Ru2PtPd (P4/mmm)
functional: PBEsol+DMFT
largest long-lived d-shell local moment in the paramagnetic state: 0.336 μB
max. instantaneous d moment: 1.640 μB
effective mass enhancement: 1.270